amorphous InGaZnO4, In atom (bonded to 5 O; 3.78 Å from the defect) at an O vacancy (charge 0; the missing O was bonded to 1 In and 2 Zn; nearest metals Zn at 1.9 Å, In at 1.9 Å, Zn at 2.3 Å, Ga at 2.8 Å and Ga at 3.0 Å)
functional: LAK on r²SCAN geometries
remark: such values missed their lab check, which had only other elements; a learned potential made the glass
¹¹⁵In NQCC (C_Q): 213 MHz